Crystal	Space group	Theory	Magnetization M [μB/atom]
Ni$_4$TiGeO$_8$	F$\bar{4}$3m	PBE+U	0.00